DFT results

We ran SevenNet-l3i5 (machine-learned potential) on Fe6Co5Pt (space group Pmmm) (remark: doubtful: it relaxed to a cell whose proportions differ from the given one's by over 8%) and found that its lowest q = 0 optical phonon frequency ν$_{opt}$ (minus sign if imaginary) is 55.12 cm⁻¹. We ran DFT-r2SCAN on TlAgScMg (space group F$\bar{4}$3m, no. 216) and found that its Fermi-level density of states is 0.360 states/eV per atom and its mean magnitude of the group velocity on the Fermi surface is 7.201 10⁵ m/s. We ran DFT-PBEsol on AgIrCu$_2$ (space group C2/m, no. 12) and found that its calculated VBM–CBM gap is 0.00 eV. We ran DFT (LDA) on MoSnS$_4$ (space group P2/m, no. 10) and found that its density of states within about 0.2 eV of the Fermi energy is 0.411 states/eV per atom. When Sn$_2$InAu (space group P$\bar{3}$m1, no. 164) is calculated with PET-OMat-S (machine-learned potential), the cell volume per atom is 28.5 Å³/atom. When ordered KI$_{0.5}$Br$_{0.5}$ (space group P4/mmm, no. 123) is calculated with RPBE, the electron band mass is 0.40 m_0. We ran PBE+U on Pt$_2$CoIrO$_6$ (space group Cmmm, no. 65) and found that its E$_f$ is -1.01 eV/atom. We ran PET-MAD-S 1.6 (machine-learned potential) on ordered AlAs$_{0.75}$Sb$_{0.25}$ (space group Pmm2, no. 25) and found that its bulk modulus K is 62 GPa. We ran SevenNet-0 (machine-learned potential) on ZrCeBa$_2$O$_6$ (space group P4/mmm, no. 123) (uniaxial strain ε = -1.2% along [110]) and found that its cell volume per atom is 16.5 Å³/atom. When CuCoSi$_4$ (space group R$\bar{3}$m, no. 166) (under biaxial strain of +4.5% in the (0001) plane) is calculated with DFT-PBEsol, the cell volume per atom is 14.2 Å³/atom. We ran DFT-PBEsol on a 2D slab of zirconium nitride chloride (under an in-plane biaxial strain of -1.2%) and found that its energy relative to the unstrained structure is 4.070 meV per atom and its average in-plane stress σ$_{2D}$ (+ tensile, − compressive) is -2.163 N/m. We ran DFT-PBEsol on hcp Mg (space group P63/mmc) (-2% biaxial strain in the (0001) plane) and found that its strain perpendicular to the (0001) plane is 1.183 %. We ran MACE-MPA-0 (machine-learned potential) on Sn3Pb3Si2 (space group P3m1) (+2% uniaxial strain along [1-100]) and found that its energy relative to the unstrained structure is 1.578 meV per atom and its uniaxial tensile stress (negative in compression) is 0.755 GPa. We ran PBE+D3(BJ) on TiCl4 (space group P2/c) and found that its average nearest-neighbor distance at the 6-coordinate Ti site is 2.372 angstrom. When ilmenite-type LiTaO3 (space group R-3) is calculated with HSE06@PBE, the calculated minimum direct energy gap is 6.272 eV. As measured, LiTaO3 (R3c) has a smallest direct gap of 4.9 eV (298 K). When Au$_2$PdPt (space group P2/m, no. 10) is calculated with SevenNet-0 (machine-learned potential), the E$_f$ is 0.00 eV/atom.